Simulation summary

Calculations on Sc<sub>3</sub>Co<sub>2</sub>Ge<sub>7</sub> in Cmmm, #65 with DFT (r2SCAN) yield a states at the Fermi level of 0.50 per eV per atom.
With r2SCAN+U, we obtain for KPuSnCl<sub>6</sub> in P4<sub>2</sub>nm, #102 a mean Bader charge (K) of 0.87 e, a mean Bader charge (Pu) of 2.08 e, a mean Bader charge (Sn) of 1.39 e and a mean Bader charge (Cl) of -0.72 e.
With r2SCAN+rVV10, we obtain for LiPb<sub>2</sub>BiTe<sub>4</sub> in P2/m, #10 a volume of 31.7 Å³/atom.
As measured, ZnTe (F-43m) has an electron mass of 0.12 m_e (average weighted mass). With r2SCAN+rVV10, we obtain for ZnTe in R-3m a mean electron mass of 0.17 m_e.
Calculations on Ba<sub>2</sub>SrIn<sub>2</sub>Bi<sub>4</sub> in C2/m, #12 with r2SCAN+rVV10 yield a states at the Fermi level per eV per atom of its element (Ba 5d) of 0.12, a states at the Fermi level per eV per atom of its element (Sr 4d) of 0.094, a states at the Fermi level per eV per atom of its element (In 5s) of 0.14, a states at the Fermi level per eV per atom of its element (In 5p) of 0.11, a states at the Fermi level per eV per atom of its element (Bi 6s) of 0.020 and a states at the Fermi level per eV per atom of its element (Bi 6p) of 0.19.
With r2SCAN shifted to the HSE06 gap, we obtain for Cs<sub>2</sub>CaH<sub>4</sub> in I4/mmm, #139 an onset of direct absorption at 1 per μm of 4.10 eV, a theoretical onset above band gap of 0.02 eV, an onset of direct absorption at 10 per μm of 4.79 eV, a direct absorption at 589 nm of 0.00 per μm and an efficiency of an ideal solar cell 0.5 μm thick by direct absorption of 0.0 %.
With DFT (r2SCAN), we obtain for KCoS<sub>2</sub> in P-3m1, #164 an electron density of states mass of 2.8 m_e, an effective density of conduction states at 300 K of 1.2e+20 per cm³, a distance to the next conduction band of 0.37 eV, a hole mass of 2.7 m_e, a hole density of states mass of 8.6 m_e and an effective density of valence states at 300 K of 6.3e+20 per cm³.
Calculations on Cu3Co3S8 in R-3m with DFT (r2SCAN) yield a reflectance (450 nm) of 45 %, a reflectance (550 nm) of 47 %, a reflectance (633 nm) of 43 % and a reflectance (650 nm) of 42 %.
Calculations on Sc<sub>2</sub>Co<sub>3</sub>Zn in P6<sub>3</sub>/mmc, #194 with DFT (r2SCAN) yield an absorption of a small sphere in water (400 to 700 nm) of 15 μm²/μm³ and an absorption of a small sphere in water (700 to 1350 nm) of 4.4 μm²/μm³.
Calculations on Y2PdSi2 in C2/m with DFT (r2SCAN) yield a net moment of 0.12 μB/atom.
With DFT (r2SCAN), we obtain for Sr<sub>2</sub>Ag<sub>3</sub>Zn<sub>4</sub>Al in P-4m2, #115 a nearest neighbours (Ag–Zn) of 2.63 Å, a nearest neighbours (Zn–Al) of 2.63 Å and a nearest neighbours (Sr–Zn) of 3.36 Å.
With DFT (r2SCAN), we obtain for SrSnGe in P3m1 a permittivity at 633 nm (ε1) of 22 and a permittivity at 633 nm (ε2) of 18.